formula & space group & system & experimental value & theory & remark & enthalpy of formation [eV per atom] \\
\hline
CoSn$_4$ & I4$_1$/acd & - & - & r²SCAN+rVV10 & - & 0.03 \\
Mg$_2$ZnCd$_2$HgTe$_6$ & Cm & - & - & HSE06 & - & -0.68 \\
CsRbLa2O4 & P-6m2 & - & - & r2SCAN & - & -2.82 \\
Fe$_3$Pt$_6$Mn$_2$Ni & C2/m & - & - & MACE-MPA-0 (machine-learned potential) & not the ground state & -0.26 \\
Zr$_6$B$_3$N$_2$ & C2/m & - & - & PET-OMat-S (machine-learned potential) & - & -0.99 \\
U2MoWN8 & I4/mmm & - & - & r2SCAN & doubtful & -0.52 \\
NbW3Mo & Fmm2 & - & - & MACE-MPA-0 (machine-learned potential) & - & -0.05 \\
ordered FrZn$_{0.5}$Cd$_{0.5}$Sb$_{0.25}$As$_{0.75}$ & Imm2 & - & - & r2SCAN & - & -0.44 \\
Ba2Ca3Ag2 & C2/m & - & - & PBEsol & - & -0.17 \\
In$_2$Te$_3$ & P1 & - & In2Te3 (F-43m): formation enthalpy = -47.4 kcal/mol (298 K, combustion calorimetry) & HSE06+D3(BJ) & doubtful: it includes the strain energy of another functional's geometry & -0.29 \\
ordered Mg$_4$Ag$_3$Al$_{0.5}$Ga$_{0.5}$ & I4/mmm & - & - & r²SCAN+rVV10 & - & -0.15 \\
CsRb$_2$Ag$_3$Bi$_2$ & R-3m & - & - & PBEsol+D3 & - & -0.23 \\
Cu₂HgSnSeS₃ & Cm, No. 8 & - & - & PBEsol & - & -0.33 \\
TiMo$_4$S$_8$Se$_2$ & Cm & sheet, 1 layer & - & r²SCAN+D3(BJ) & - & -0.96 \\
Ti2MoAl3 & Cmmm & - & - & PET-OMat-S (machine-learned potential) & - & -0.35 \\
KPtF$_6$ & R-3m & - & - & PBEsol & - & -1.76 \\